Calculations on a (100) surface slab of TaV5C4 (slab thickness of about 12 Å, indexed in the ordered cell, V atoms nearest the surface replaced with Nb) with HISS+SOC yield a density of states within about 0.2 eV of the Fermi energy of 0.308 states/eV per atom.